Calculated properties

## C14H10ClN3S (P-1)
HSE06 results
theoretical band-gap energy: 4.05 eV